Calculated properties

r²SCAN run on KAc2CuO5 in P4/mbm, No. 127 finished: average QTAIM atomic volume of K = 19.2 Å^3, average QTAIM atomic volume of Cu = 12.1 Å^3, average QTAIM atomic volume of Ac = 20.7 Å^3, average QTAIM atomic volume of O = 14.6 Å^3
r²SCAN run on Hf2PdPt5 in Pbam, No. 55 finished: average QTAIM atomic volume of Hf = 11.5 Å^3, average QTAIM atomic volume of Pd = 15.5 Å^3, average QTAIM atomic volume of Pt = 17.9 Å^3
r2SCAN+rVV10 run on C14H26Cu2N4O10 in P-1, No. 2 finished: average QTAIM atomic volume of N = 12.5 Å^3, average QTAIM atomic volume of H = 5.0 Å^3, average QTAIM atomic volume of Cu = 9.6 Å^3, average QTAIM atomic volume of C = 8.4 Å^3, average QTAIM atomic volume of O = 15.9 Å^3
r2SCAN+rVV10 run on K2BaUSe4 in P2/m, No. 10 finished: average QTAIM atomic volume of K = 22.5 Å^3, average QTAIM atomic volume of Ba = 27.5 Å^3, average QTAIM atomic volume of U = 21.8 Å^3, average QTAIM atomic volume of Se = 41.5 Å^3
r²SCAN run on Y2ScZn3 in P4/mmm, No. 123 finished: average QTAIM atomic volume of Y = 17.4 Å^3, average QTAIM atomic volume of Sc = 12.7 Å^3, average QTAIM atomic volume of Zn = 26.6 Å^3
r²SCAN run on CrRu3Ir12 in P4/mmm finished: average QTAIM atomic volume of Cr = 8.8 Å^3, average QTAIM atomic volume of Ru = 12.5 Å^3, average QTAIM atomic volume of Ir = 14.8 Å^3
r2SCAN+rVV10 run on Ba2PdPaS5 in Cmc2_1, No. 36 finished: average QTAIM atomic volume of Ba = 25.7 Å^3, average QTAIM atomic volume of Pd = 19.7 Å^3, average QTAIM atomic volume of Pa = 18.8 Å^3, average QTAIM atomic volume of S = 27.9 Å^3
r²SCAN run on Sc4Ni2PtAu in R-3m, No. 166 finished: average QTAIM atomic volume of Sc = 10.7 Å^3, average QTAIM atomic volume of Ni = 19.8 Å^3, average QTAIM atomic volume of Pt = 27.6 Å^3, average QTAIM atomic volume of Au = 27.7 Å^3
r²SCAN run on Hf5MoZn4 in P4/mmm finished: average QTAIM atomic volume of Hf = 16.3 Å^3, average QTAIM atomic volume of Mo = 21.6 Å^3, average QTAIM atomic volume of Zn = 19.0 Å^3
r²SCAN run on LaY2Mg in P4/mmm, No. 123 finished: average QTAIM atomic volume of La = 37.0 Å^3, average QTAIM atomic volume of Y = 28.8 Å^3, average QTAIM atomic volume of Mg = 32.4 Å^3
r2SCAN+U run on SrNi2Fe(PO4)3 in Imma, No. 74 finished: average QTAIM atomic volume of Sr = 17.9 Å^3, average QTAIM atomic volume of Ni = 8.9 Å^3, average QTAIM atomic volume of Fe = 7.5 Å^3, average QTAIM atomic volume of P = 2.8 Å^3, average QTAIM atomic volume of O = 14.1 Å^3
r²SCAN run on Rb2LiGdF6 in Fm-3m finished: average QTAIM atomic volume of Rb = 24.0 Å^3, average QTAIM atomic volume of Li = 3.2 Å^3, average QTAIM atomic volume of Gd = 14.1 Å^3, average QTAIM atomic volume of F = 15.6 Å^3
r²SCAN run on Zr4Al11Ge in Pmmm, No. 47 finished: average QTAIM atomic volume of Zr = 16.3 Å^3, average QTAIM atomic volume of Al = 17.0 Å^3, average QTAIM atomic volume of Ge = 23.0 Å^3
r²SCAN run on NaAgCu2Cl4 in I-42m, No. 121 finished: average QTAIM atomic volume of Na = 10.1 Å^3, average QTAIM atomic volume of Ag = 24.9 Å^3, average QTAIM atomic volume of Cu = 15.4 Å^3, average QTAIM atomic volume of Cl = 29.7 Å^3
r²SCAN run on BaCu2P2 in I4/mmm, No. 139 finished: average QTAIM atomic volume of Ba = 22.6 Å^3, average QTAIM atomic volume of Cu = 13.3 Å^3, average QTAIM atomic volume of P = 20.3 Å^3
r²SCAN run on Y2NbRh5Zn2 in P4/mbm, No. 127 finished: average QTAIM atomic volume of Y = 14.2 Å^3, average QTAIM atomic volume of Nb = 13.8 Å^3, average QTAIM atomic volume of Rh = 20.2 Å^3, average QTAIM atomic volume of Zn = 11.9 Å^3
r²SCAN run on In3Ga2 in P4/mbm, No. 127 finished: average QTAIM atomic volume of In = 25.1 Å^3, average QTAIM atomic volume of Ga = 20.7 Å^3
r2SCAN+rVV10 run on TlScSnCl6 in P312, No. 149 finished: average QTAIM atomic volume of Tl = 32.8 Å^3, average QTAIM atomic volume of Sc = 9.7 Å^3, average QTAIM atomic volume of Sn = 22.4 Å^3, average QTAIM atomic volume of Cl = 33.5 Å^3
r²SCAN run on CrCoNi in Imm2, No. 44 finished: average QTAIM atomic volume of Cr = 10.2 Å^3, average QTAIM atomic volume of Co = 11.8 Å^3, average QTAIM atomic volume of Ni = 11.9 Å^3
r²SCAN run on AgAu4Zn3 in P4/mmm, No. 123 finished: average QTAIM atomic volume of Ag = 15.7 Å^3, average QTAIM atomic volume of Au = 19.7 Å^3, average QTAIM atomic volume of Zn = 11.5 Å^3
r²SCAN run on Y5Cu4In in P4/mmm, No. 123 finished: average QTAIM atomic volume of Y = 17.0 Å^3, average QTAIM atomic volume of Cu = 25.2 Å^3, average QTAIM atomic volume of In = 33.3 Å^3
r2SCAN+rVV10 run on CsK2Pt3P2 in R-3m, No. 166 finished: average QTAIM atomic volume of Cs = 33.6 Å^3, average QTAIM atomic volume of K = 18.7 Å^3, average QTAIM atomic volume of Pt = 23.0 Å^3, average QTAIM atomic volume of P = 25.8 Å^3
r²SCAN run on Ir3ZnAl2 in P4/mmm, No. 123 finished: average QTAIM atomic volume of Ir = 20.9 Å^3, average QTAIM atomic volume of Zn = 9.6 Å^3, average QTAIM atomic volume of Al = 4.1 Å^3
r²SCAN run on AgS in P6_3/mmc, No. 194 finished: average QTAIM atomic volume of Ag = 21.4 Å^3, average QTAIM atomic volume of S = 22.8 Å^3
r²SCAN run on ZnPdGaO4 in C2/m, No. 12 finished: average QTAIM atomic volume of Zn = 11.1 Å^3, average QTAIM atomic volume of Pd = 12.0 Å^3, average QTAIM atomic volume of Ga = 7.0 Å^3, average QTAIM atomic volume of O = 11.7 Å^3
r²SCAN run on alpha-CsSO2F finished: average QTAIM atomic volume of Cs = 36.2 Å^3, average QTAIM atomic volume of S = 14.7 Å^3, average QTAIM atomic volume of O = 18.7 Å^3, average QTAIM atomic volume of F = 17.1 Å^3
r²SCAN run on FePd2Pt8 in C2/m, No. 12 finished: average QTAIM atomic volume of Fe = 9.3 Å^3, average QTAIM atomic volume of Pd = 14.0 Å^3, average QTAIM atomic volume of Pt = 16.0 Å^3
r²SCAN run on Ti8CN3 in C2/m, No. 12 finished: average QTAIM atomic volume of Ti = 12.9 Å^3, average QTAIM atomic volume of C = 13.0 Å^3, average QTAIM atomic volume of N = 11.4 Å^3
r²SCAN run on ScNbRu2 in Pmma, No. 51 finished: average QTAIM atomic volume of Sc = 9.9 Å^3, average QTAIM atomic volume of Nb = 13.2 Å^3, average QTAIM atomic volume of Ru = 20.6 Å^3
r2SCAN+rVV10 run on C7H7ClN4O in P-1, No. 2 finished: average QTAIM atomic volume of C = 8.9 Å^3, average QTAIM atomic volume of H = 6.2 Å^3, average QTAIM atomic volume of O = 13.7 Å^3, average QTAIM atomic volume of N = 12.9 Å^3, average QTAIM atomic volume of Cl = 29.8 Å^3
r²SCAN run on Ca2MgZn in P4/mmm, No. 123 finished: average QTAIM atomic volume of Ca = 16.9 Å^3, average QTAIM atomic volume of Mg = 40.3 Å^3, average QTAIM atomic volume of Zn = 36.8 Å^3
r²SCAN run on Sc4Pt3Au in R-3m, No. 166 finished: average QTAIM atomic volume of Sc = 10.3 Å^3, average QTAIM atomic volume of Pt = 26.1 Å^3, average QTAIM atomic volume of Au = 25.5 Å^3